Q: What does HISS give for Cr on the Hf site in monoclinic HfO₂ in P2₁/c (μ_tot(q = -1) = 3 μB, μ_tot(q = -2) = 4 μB) (remark: one vibration describes it poorly; the host also self-traps holes; such barriers missed their lab check, and real ones can be far lower)?
A: The E_b (Marcus), hole capture, q = -2 is 1.33 eV.

Q: What does DD-r²SCAN give for a complex of a single vacancy and a substitutional N atom in diamond cubic Si (μ_tot(q = +1) = 0 μB, μ_tot(q = 0) = 1 μB) (remark: such barriers missed their lab check, and real ones can be far lower)?
A: The Marcus-theory energy barrier to electron capture, initial charge +1 is 0.82 eV, the classical thermal barrier for hole capture from the 1D configuration-coordinate model, starting charge state 0 is 0.00 eV and the E_b (Marcus), hole capture, q = 0 is 0.00 eV.